the reaction CoH(PF3)4* → CoH(PF3)3* + PF3* on Co(0001) | rev-vdW-DF2 (remark: this method puts whole depositions too far uphill) | reaction energy with each species adsorbed separately: -2.22 eV
*MoO2I2 → *MoOI2 + *O on NH*-precovered Mo(110), 10.7 NH* nm⁻², slab cell with a surface area of 1.12 nm² | harmonic transition-state theory on RPBE//rev-vdW-DF2 (remark: the layer rearranges into a higher form than its reference, and a lower one may exist; the saddle has no imaginary mode on a rigid slab; may be too fast, as any rise to the separated fragments isn't counted) | log10 of the forward rate constant in s⁻¹ at 200 °C: 7.9 | log10 of the forward rate constant in s⁻¹ at 300 °C: 8.7 | log10 of the forward rate constant in s⁻¹ at 400 °C: 9.2
β-Si3N4(0001) with 6.0 NH2 and 6.0 NH per nm², band of the rock of NH2 bonded to Si (mixed with the antisymmetric Si-N stretch of NH bonded to two Si; 3 modes per cell) at the reacting site before the step N-H* + Hf(OMe)4 → N-Hf(OMe)3* + MeOH, 1.5 nm² cell | r²SCAN+rVV10 (remark: not checked against measurements; less sure, as it couples to atoms that were held) | IR intensity per cell from the dynamic dipole normal to the surface: 7.5 km/mol
4H-silicon carbide, pair made of B substituting for Si and Al substituting for Si, ground-state configuration in each charge state | HSE06 (remark: the pair may not be bound; its two charges lie on unlike sites or axes; not checked against measurements) | CTL (-1/-2) referenced to the valence band edge, cell volume changed hydrostatically by -1.5%: 0.965 eV | CTL (-1/-2) referenced to the valence band edge, cell volume changed hydrostatically by +1.5%: 1.069 eV | (-1/-2) charge transition level above the VBM at +2% biaxial strain in the (001) plane: 1.125 eV | (-1/-2) charge transition level above the VBM at -1% strain under uniaxial stress along [100], most favorable defect orientation: 0.940 eV | (-1/-2) charge transition level above the VBM at +1% strain under uniaxial stress along [100], most favorable defect orientation: 1.032 eV
amorphous In-Ga-Zn oxide (In:Ga:Zn = 1:2:1), O atom (bonded to 1 In, 1 Ga and 1 Zn; 3.55 Å from the defect) at an O vacancy (charge +2; the missing O was bonded to 1 In, 1 Ga and 2 Zn; nearest metals Ga at 2.5 Å, In at 2.6 Å, Zn at 2.6 Å, Zn at 3.4 Å and Ga at 3.5 Å) | r2SCAN (remark: not checked against measurements; a learned potential made the glass; without the cell's charged background, about 0.2 eV higher per unit of positive charge; with the core hole its sign may differ) | initial-state oxygen 1s core-electron binding energy minus its mean value in the film without defects: 0.53 eV | O 1s BE shift (initial state only, same atom, defective minus pristine): 0.46 eV
amorphous In-Ga-Zn oxide (In:Ga:Zn = 3:1:1), O atom (bonded to 2 In, 1 Ga and 1 Zn at 1.86 to 2.17 Å), defect-free, quenched sample 8 | HSE06 on r²SCAN geometries (remark: such values missed their lab check; a learned potential made the glass) | C_Q(¹⁷O): 4.42 MHz
amorphous HfO2 on amorphous InGa3Zn2O8, O atom (bonded to 1 Ga at 1.86 Å, 1 Hf at 2.08 Å and 1 In at 2.12 Å; 2.1 Å from the defect's centre; 1.8 Å into the amorphous InGa3Zn2O8 from the interface) at a Ga vacancy with added 3 H (charge +3; spin moment 1 μB; 2.4 Å into the amorphous InGa3Zn2O8 from the interface) in a stack | PBEsol ΔSCF on HSE06 geometries (remark: atoms' shifts narrowly missed their lab check; one small model of the interface; the mean of any spin-split line; includes a wider rearrangement of the stack; an unsure alignment; atoms move off their sites) | O 1s core-level shift (CLS) referenced to the same atom in the defect-free cell: 0.64 eV
lone Sr atom on free-standing trigonal-prismatic (1H) monolayer MoS2 with two O replacing the stacked S pair of one column | RPBE on r²SCAN+rVV10 geometries (remark: not checked against measurements; may not be converged; assumes that the spin changes freely) | trans-sheet penetration energy barrier measured from the as-landed position: 7.32 eV
α-quartz SiO2(0001), geminal silanol density 9.7 nm⁻², loaded with 5.6 nm⁻² HF, one impact of a neutral 25 eV Ar atom, θ = 0°, aim point 0.1 Å from the topmost Si atom, impact parameters 0.63 Å to O at 3.1 Å above the top and 0.63 Å to H at 2.6 Å above the top, T = 0 K | r²SCAN molecular dynamics (remark: not checked against measurements; a longer run might end differently; one trajectory, not a mean) | number of slab bonds broken and not re-formed between the remaining atoms after relaxation: 3 | number of bonds formed in the slab between the remaining atoms after relaxation: 3
H-passivated Si(100)-2×1 surface made up of H–Si–Si–H dimers, band of the antisymmetric C-H stretch of CH3 bonded to O (the lower in wavenumber of 2 such; 2 modes per cell) at the reacting site after the step Si-H* + Si(nPr)(OMe)3 → Si-Si(nPr)(OMe)2* + MeOH, 1.2 nm² per periodic cell | PBEsol (remark: not checked against measurements; the product may have lower forms) | IR intensity per cell from the dynamic dipole normal to the surface: 3.2 km/mol
single Cs atom on free-standing monolayer 1H-WSe2 with a V_WSe6 vacancy complex (one W and its six Se neighbours missing) | RPBE on r²SCAN+rVV10 geometries (remark: not checked against measurements; the empty opening is metastable; leaving the opening costs more) | trans-sheet penetration energy barrier measured from the as-landed position: 1.48 eV
zinc interfacial diffusion at the coincidence-lattice interface of Cu(111) against Ru(0001), surface cell ratio 13:12, misorientation 16.1°, Ru strain ε1 = -2.7%, ε2 = -2.7% | r2SCAN (remark: this method missed its lab check; an idealized interface) | Q = E_f + E_m along [-101] (E_f = 0 if no defect must form): 1.56 eV | Q = E_f + E_m along [1-21] (E_f = 0 if no defect must form): 1.56 eV | change in diffusion activation energy from bulk to boundary (direction of lowest activation energy): -0.35 eV | difference between grain-boundary and bulk activation energies plus segregation energy (lowest-barrier direction): -0.48 eV
t-phase (P42/nmc) Hf0.5Zr0.5O2 with La dopants on 6.25% of cation sites and both compensating (1.56%) and uncompensated (3.12%) vacancies on the O sublattice, zero external stress, random alloy modelled by one Hf15Zr15La2O61 SQS | HSE06 on r²SCAN+rVV10 geometries (remark: not checked against measurements; the tetragonal cell is distorted, and is tetragonal only on average) | theoretical band gap (counting any defect levels): 2.06 eV
beta-gallium oxide, C substituting for O, charge -1, spin 1/2, on the O site with 3 Ga at a mean 1.87 Å, about Cs symmetry, nucleus: Ga with 4 O at 1.84 to 1.85 Å, 3.36 Å from the atom with the most spin, mean of 2 alike | HSE06 (remark: the isotropic part lacks core polarization) | ⁶⁹Ga principal hyperfine coupling constant (smallest in magnitude): -6.12 MHz | gallium-69 hyperfine parameter along the principal axis of second-strongest coupling: -6.71 MHz | ⁶⁹Ga A-tensor eigenvalue of largest magnitude: -6.96 MHz
initially bare Au(100), after adsorbing 3.0 Cl per nm², reaction 1/2 Cl2(g) → Cl(surface), 1.34 nm² cell | RPBE//r²SCAN+rVV10 (remark: r2SCAN+rVV10 missed its lab check) | mean differential reaction energy over the range from zero to this coverage: -0.84 eV | mean differential reaction energy over the coverage step from 0.7 per nm² to this coverage: -0.83 eV
vacuum-separated ZrO2 (011) slab containing 8 cation planes and constructed from the non-centrosymmetric orthorhombic structure (space group Pca2_1), c as polar axis, positive polar surface functionalized with OH⁻ and negative one with H⁺, areal density 2 per 38 Å² each | r²SCAN+rVV10 (remark: not checked against measurements; includes the effect of the field from its faces' net charge; it may have no barrier to the lower form; only metastable) | ΔE above the lowest-energy configuration found for the same film: 6 meV per cation
amorphous InGaZnO4 of low density (4.75 g/cm³), Zn atom (bonded to 3 O and 1 H; to 4 O without the defect; 1.87 Å from the defect) at an O vacancy holding two H (charge 0; as two H on metals; the missing O was bonded to 1 In and 3 Zn; nearest metals Zn at 1.8 Å, In at 1.9 Å, Zn at 2.0 Å, Zn at 3.2 Å and Zn at 3.2 Å) | LAK on r²SCAN geometries (remark: such values missed their lab check; a learned potential made the glass; includes a lasting rearrangement of the glass) | ⁶⁷Zn NQCC (C_Q): -34.0 MHz
rutile TiO2 [P42/mnm], Tc on Ti's site, charge +1, spin 1, about C2 symmetry, nucleus: Ti with 6 O at 1.91 to 2.07 Å, 3.63 Å from the atom with the most spin, mean of 2 alike | HSE06 (remark: hardly checked against measurements for such a metal) | principal titanium-47 hyperfine parameter closest to zero: -1.39 MHz | principal value of A(⁴⁷Ti) with the second-largest magnitude: -1.41 MHz | principal value of A(⁴⁷Ti) with the largest magnitude: -2.24 MHz | core-polarization contribution to the ⁴⁷Ti isotropic hyperfine coupling: 0.29 MHz
Si-H cleavage, SiH2(GeH3)-H cluster for SiGe, F⁻ with NH4⁺, aqueous, 1 M pre-complexed etchant, +3 explicit H2O, associative route | ωB97M-V/C-PCM//B3LYP-D4 (remark: this method missed its lab check) | relative Gibbs energy of the pre-reactive complex (25 °C, separated reactants as zero): 47.0 kJ/mol | Gibbs free energy of the first transition state (Si-F bond formation) relative to the separated reactants at 25 °C: 66.8 kJ/mol | Gibbs free energy of the intermediate (adduct) relative to the separated reactants at 25 °C: 44.2 kJ/mol | ΔG(TS2, Si–H cleavage + H transfer) vs. separated reactants at 25 °C: 96.1 kJ/mol | product-complex free energy at 25 °C, referenced to the free reactants: -28.0 kJ/mol
aminated monoclinic HfO2(001) with 3.8 × 10¹⁴ cm⁻² bridging NH2 and 3.8 × 10¹⁴ cm⁻² bridging OH, B atom (bonded to 3 F, and to O of the surface) of intact adsorbed BF3, adsorbed at a surface density of 0.95 × 10¹⁴ per cm² | r²SCAN+rVV10 (remark: the surface is metastable, as it has a lower form) | B-F bond length (min): 1.36 Å | B-F bond length (max): 1.45 Å | adsorbate–substrate bond distance d(B–O): 1.46 Å | vertical distance above the highest heavy atom of the adsorbate-free surface: 1.0 Å
cubic yttrium oxide, Sc substituting for Y, charge +1, spin 1/2, on the Y site with 6 O at a mean 2.28 Å, about C1 symmetry, nucleus: Y with 6 O at 2.16 to 2.64 Å, 2.64 Å from the atom with the most spin | PBEsol on HSE06 geometries | Voronoi atomic spin population ρ: -0.002 electrons
vacant Ga site near the interface of pseudomorphic Al0.5Ga0.5N on GaN(0001), 6.2 Å into GaN from interface 1, Ga-polarity (0001) face of GaN touching Al0.5Ga0.5N, 4 bonds to N | HISS (remark: one site in one model; a metastable level in HSE06; the defect moves or rebonds away from this site; the same calculation in HSE06 missed its lab check) | defect transition level (+3/+2) above E_V of GaN: 1.39 eV
In2O3 (amorphous), In atom (bonded to 5 O at 2.12 to 2.18 Å) (the higher in coupling of 2 such), defect-free, melt-quenched sample 7 | r2SCAN (remark: such values missed their lab check, which had only other elements; a learned potential made the glass) | nuclear quadrupole interaction constant C_Q(¹¹⁵In): 383 MHz | EFG tensor asymmetry: 0.03
the aqueous cleavage of the Si-H bond of SiH2(SiH3)-H (a cluster model of silicon) by water (helped by H3PO4), 3 further explicit waters, etchant at 1 mol/L, direct path with no adduct | PBE0-D3(BJ)/SMD//B3LYP-D4 (remark: this method missed its lab check; the change with temperature is unreliable) | log10 of the per-bond transition state theory rate in s⁻¹ at 80 °C in 1 M etchant: -7.3 | log10 of the per-bond transition state theory rate in s⁻¹ at 160 °C in 1 M etchant: -5.3